First-principles data

* gas-phase reaction RhBr3 + SiH4 → RhHBr2 + SiH3Br: ωB97M(2)//PBE0-D3(BJ) (remark: not checked against measurements; a ground state's spin is unsure) ΔH_298K for the reaction -48.0 kJ/mol
* the gas-phase reaction Ta(NtBu)(NEtMe)3 + SiH4 → Ta(NtBu)H(NEtMe)2 + SiH3(NEtMe): PBE0-D3(BJ) (remark: not checked against measurements) ΔH_298K for the reaction 49.9 kJ/mol, entropy change of the reaction at 298 K and 1 bar 55 J/(mol K)
* gas-phase oxygen transfer Pt(CH3)2(cod) + N2O → PtO(CH3)2(cod) + N2, cod: 1,5-cyclooctadiene: r2SCAN-D4//ωB97X-D3(BJ) (remark: the same calculation in ωB97M-V missed its lab check on transition metals' reaction enthalpies; a species has a lower, rearranged form) 298 K reaction enthalpy 58.0 kJ/mol
* metathesis reaction TaF5 + SiH2Cl2 → TaClF4 + SiH2ClF in the gas phase: ωB97M-V//ωB97X-D3(BJ) (remark: not checked against measurements) 298 K reaction enthalpy -12.3 kJ/mol, Gibbs free energy of reaction at 100 °C and 1 bar -16.9 kJ/mol, Gibbs free energy of reaction at 200 °C and 1 bar -18.1 kJ/mol, Gibbs free energy of reaction at 300 °C and 1 bar -19.2 kJ/mol, Gibbs free energy of reaction at 400 °C and 1 bar -20.2 kJ/mol